Computed values

At the mBEEF level, TiCo5 [F-43m] (on the lattice of HfCo5) (remark: doubtful) shows a computed electronic band gap of 0.0 eV.
According to HSE06, Ag2O4PbSi [No. 82] (8 GPa) has a computed electronic band gap of 2.5 eV.